Computed values

| crystal | symmetry | case | method | surface energy per unit area [J m⁻²] |
|---|---|---|---|---|
| Pb2SbF (10-14) | R-3m | - | r2SCAN+rVV10 | 0.33 |
| ZrNbFe4Sn2 | P4/mmm | (211) surface | r2SCAN+rVV10 | 2.13 |